formula & symmetry & theory & result \\
\hline
TiNb$_4$B$_6$ & Cmmm, #65 & r2SCAN & ε″ (interband, 0.5 eV) 66; ε″ (interband, 0.75 eV) 45; ε″ (interband, 1 eV) 38; ε″ (interband, 1.25 eV) 32; ε″ (interband, 1.5 eV) 26; ε″ (interband, 2 eV) 19 \\
Ni$_2$SbTe & Pbcm, #57 & r2SCAN & ε″ (interband, 3 eV) 10; ε″ (interband, 5 eV) 8.3 \\